First-principles data

Task: estimate the rev-vdW-DF2 result for the surface reaction RhF3* → RhF2* + F* on the Si-terminated MnP-type RhSi(011) surface (axes b < a < c) (remark: a reactant or product has no intact minimum; further bonds break past the saddle).
Answer: Rh-F separation at the saddle point for the dissociating bond 2.26 Å, magnitude of the imaginary vibrational wavenumber at the saddle point, slab kept rigid 162 cm^-1, net Bader charge of the adsorbate at the transition state -1.68 e and ZPE(TS) − ZPE(reactant state) -0.02 eV

Q: What does rev-vdW-DF2 give for the dissociation of adsorbed RhF into adsorbed Rh and F on Rh(111)?
A: The Rh-F separation at the saddle point for the dissociating bond is 3.62 Å, the magnitude of the imaginary vibrational wavenumber at the saddle point, slab kept rigid is 78 cm^-1, the net Bader charge of the adsorbate at the transition state is -0.55 e and the ZPE(TS) − ZPE(reactant state) is -0.02 eV.